Crystal	Space group	System	Method	Remark	Result
TiP₂O₆F₂	P3̄m1, trigonal	two-dimensional crystal, 2-layer-thick film	HISS	-	electron effective mass 1.04 m₀
YPdAs	Pnma	(100) surface, 6.9 Å film	TASK	-	workfunction 0.89 eV
SrOs₂O₆	P3̄1m, trigonal	(101̄1) surface plane, d_slab = 3.4 Å	HISS+SOC	doubtful: it includes the strain energy of another functional's geometry	E_surf 0.66 J/m²
YBiV2O8	I-4m2	-	HSE06 hybrid DFT	-	lattice constant a 7.221 angstrom; lattice parameter c 6.335 angstrom; ρ_calc 5.306 g/cm³; average nearest-neighbour interatomic distance 1.808 angstrom; shortest interatomic distance d_min 1.696 angstrom
Mg₅MnPt₆	Immm, orthorhombic	-	GGA-PBEsol	-	compression modulus 145 GPa
SrNi2F6	P-31m	(11-20) surface, 10.4 Å film	optPBE-vdW	-	theoretical band gap Eg 1.12 eV
BaPtAuAs₂	P4/nmm, tetragonal	Nᵢ× defect, 30-atom supercell	HSE12s	-	density of states within about 0.4 eV of the Fermi energy 0.287 states/eV per atom
La₈PtAu₂	C2/m, monoclinic	(110) surface plane, d_slab = 5.0 Å	BLYP	-	workfunction 1.35 eV
pseudo-hollandite TlCr₅S₈	-	V_Cr× defect (site 3 of 3), 28-atom cell, chemical potentials of the pure elements	r²SCAN+rVV10	not the ground state; doubtful: it includes the strain energy of another functional's geometry	defect formation enthalpy ΔHf 4.31 eV
Ti₅Ga₂N₃	R3̄m, rhombohedral	-	DFT-LDA	doubtful: it includes the strain energy of another functional's geometry	ΔEf -1.60 eV atom⁻¹
NaCuC2	P4/mmm	-	GGA-PBEsol	without LO-TO splitting	maximum zone-center phonon frequency (no LO-TO splitting) 1967 cm^-1
Ga₂Mg₅Bi	I4/mmm, tetragonal	-	BEEF-vdW	-	ΔEf -0.06 eV atom⁻¹
MoWVReTe₈	Cm, monoclinic	-	rev-vdW-DF2	-	electron effective mass 0.90 m₀
SrMgCu₂Ga₂	P3̄m1, trigonal	(112̄0) surface plane, d_slab = 8.5 Å	HSE06 hybrid DFT	-	workfunction 3.61 eV
Ni2Ga2Al	P-3m1	(11-20) surface, 8.0 Å film	HISS+SOC	doubtful: it includes the strain energy of another functional's geometry	E_surf 1.70 J/m²
CuAsSe	Pnma, orthorhombic	(100) surface plane, d_slab = 17.4 Å	optB88-vdW	-	workfunction 4.42 eV